Calculated properties

crystal & case & method & remark & result \\
\hline
a-InGaZnO (In:Ga:Zn = 5:1:3) & O atom (bonded to 2 In and 2 Zn at 1.92 to 2.21 Å), pristine structure from quench run 1 & LAK on r2SCAN geometries & such values missed their lab check; a learned potential made the glass & oxygen-17 quadrupolar coupling C_Q 0.99 MHz \\
clean a-Al$_{2}$O$_{3}$ slab & O atom (bonded to O and Al of the surface) of adsorbed atomic O, adsorption density 0.90 nm⁻² & r2SCAN ΔSCF on r2SCAN+rVV10 geometries & one small patch, and a learned potential made the glass & O 1s XPS shift due to initial-state effects, measured from the substrate's own peak 0.38 eV \\